Simulation summary

wurtz-kesterite Li2ZnSnS4; the study of doping limits (r2SCAN, against HSE06's band edges); n-type doping limit below the CBM: 0.969 eV; E_F − E_V at the p-type doping limit: 0.89 eV
tetragonal Al3 Co4 Ta1 in I4/mmm; r2SCAN meta-GGA; modulus of rigidity (G): 119 GPa; Young's modulus of elasticity: 297 GPa
rhombohedral Al3 Hf2 Zn1 in R-3m, (10-11) slab; RPA, on RPBE's structures; ΔE_ads of CO at the RPA level: -1.98 eV
orthorhombic Ga9 Ni2 Y3 in Immm, (123) slab; r2SCAN meta-GGA (remark: on (123), next to Ga and Y); r2SCAN activation energy for H2 dissociation from the gas phase: 0.06 eV
rhombohedral As3 Cd4 Rb1 in R-3m, (10-14) slab; RPBE (remark: relaxed again to a volume 9% larger than its try's); DFT (RPBE) adsorption energy for H*: 0.33 eV; DFT (RPBE) adsorption energy for O*: 0.82 eV; ΔE_H* − ΔE_O* (RPBE): -0.49 eV
tetragonal Mg23 Te32 W1 Zn8 in P-42m; r2SCAN+rVV10; bulk modulus: 42 GPa
BiSc3Te2 in Immm; r2SCAN+rVV10, quasi-harmonic to first order; r²SCAN orientation-averaged coefficient of linear thermal expansion at 300 K: 13.5 ppm/°C; r2SCAN average linear TEC in the range 300–1000 K: 14.2 ppm/°C; r2SCAN Grüneisen parameter γ at 300 K: 1.70; (∂P/∂T)_V at 300 K (r2SCAN): 2.68 MPa/K
Sc2Hf3N4 in P-3m1; r2SCAN meta-GGA; ρ: 9.85 g/cc; energy above the lowest-energy combination of other phases: 11 meV atom⁻¹; cohesive energy E_c: 7.06 eV atom⁻¹; total DOS at the Fermi energy: 0.34 per eV per atom